DFT-r2SCAN gives Y$_2$Ni$_4$Zn$_5$ (No. 69) a principal EFG component V$_{zz}$ at the Y site of 11.5 ×10²¹ V/m², an Y-site field-gradient asymmetry parameter of 0.00, a principal EFG component V$_{zz}$ at the Ni site of 2.13 ×10²¹ V/m², a Ni-site field-gradient asymmetry parameter of 0.59, a Ni quadrupolar coupling constant C$_Q$ (absolute value) of 8.36 MHz and a highest pure quadrupole resonance frequency of nickel of 4.41 MHz.